According to PBE0-D3(BJ)//ωB97X-D3(BJ), the gas-phase protolysis Rh(hfac)(CO)2 + (CH3)2NNH2 → Rh(CH3N(CH3)NH)(CO)2 + Hhfac (Hhfac: hexafluoroacetylacetone (enol), hfac: hexafluoroacetylacetonate) (remark: the same calculation in ωB97M-V missed its lab check on transition metals' reaction enthalpies) has a 298 K reaction enthalpy of 61.1 kJ mol⁻¹. According to HSE06, N on C's site next to Sn on C's site in C (Fd-3m) (charge 0, spin 1/2, about Cs symmetry) has a total spin-up minus spin-down population of the C atoms of 0.80 electrons, a total spin-up minus spin-down population of the N atoms of 0.19 electrons and a total spin-up minus spin-down population of the Sn atoms of 0.01 electrons. According to rev-vdW-DF2, dissociation of adsorbed CH₃C(CH)CH₂ into adsorbed CH₃CCH₂ and CH on Al/Cu-terminated η2-CuAl(001) (axis setting b < c < a) (remark: this method missed its lab check) has an Ea from the adsorbed reactant of 2.32 eV. According to r2SCAN ΔSCF on r2SCAN+rVV10 geometries, a C atom (in C3H7O; bonded to H, O and 2 C) of the adsorbed product of the step Ti(OiPr)4 → Ti(OiPr)3* + OiPr* on clean (100) surface of TiN (coverage = 0.86/nm2) (remark: its lab check passed, but had no case like this; not fully relaxed in its magnetic state; the product may have lower forms; the hole is probably overscreened in this small cell) has a C 1s binding energy (referenced to the Fermi level, calibrated to one measured line) of 287.51 eV. At the HSE06 on r2SCAN geometries level, a Ga atom (bonded to 4 O; 3.93 Å from the defect) at an O vacancy holding two H (charge 0; as two H on metals; the missing O was bonded to 2 In and 2 Zn; nearest metals In at 2.0 Å, Zn at 2.0 Å, Zn at 2.2 Å, In at 2.7 Å and Ga at 3.3 Å) in a-InGaZnO₄ (cooling rate 3 K/ps) (remark: such values missed their lab check; a learned potential made the glass) shows a ⁷¹Ga quadrupole coupling constant (C_Q) of -21.1 MHz. According to PBEsol + Landauer transport, Ru at the Σ9 (114)[11̄0] symmetric tilt boundary in body-centred cubic W (dopant on W site, 2.35 dopant atoms/nm²) (remark: the same calculation in r2SCAN missed its lab check on pure metals' clean boundaries; may not be converged) has a ΔRA relative to the clean boundary of 0.12 fΩ m², a RA of 1.34 fΩ m², a R̄ of 56.1 % and a Landauer conductance per unit area of 0.4178 ×10¹⁵ S/m². According to r2SCAN, a Ga atom (bonded to 4 O; 2.99 Å from the defect) at an O vacancy (charge +2; the missing O was bonded to 2 Ga and 1 Zn; nearest metals Zn at 1.9 Å, Ga at 1.9 Å, Ga at 3.0 Å, Zn at 3.3 Å and Ga at 3.5 Å) in amorphous GaZnO_x (Ga/Zn = 2/1) (remark: not checked against measurements; a learned potential made the glass; without the cell's charged background, about 0.2 eV higher per unit of positive charge; with the core hole its sign may differ) has a Ga 1s binding energy shift in the initial-state approximation, relative to the Ga mean in the pristine film of 0.23 eV and an initial-state Ga 1s core-level shift (CLS) from the same atom's binding energy in the pristine structure of 0.38 eV. At the PBEsol on HSE06 geometries level, Mn on Ge's site in diamond-cubic Ge (Fd-3m) (at the measured lattice, charge -1, spin 2, about Cs symmetry, nucleus: Ge with 4 Ge at 2.42 to 2.46 Å, 4.06 Å from the atom with the most spin, mean of 2 alike) shows an atomic spin population (Voronoi partitioning) of 0.019 electrons.